Computed values

monoclinic ordered Hf0.5Zr0.5O2 in C2/m, monoclinic
functional: optB88-vdW
formation energy from the elements: -3.81 eV per atom

rhombohedral scandium bismuth iron oxide (ScBi2FeO6) in R3, rhombohedral, neutral antisite Fe on the Bi sublattice (site 2 of 2), 30-site supercell
functional: DFT-r2SCAN
remark: not the ground state
cell spin magnetic moment: 20 μ_B
maximum local spin moment: 3.900 μ_B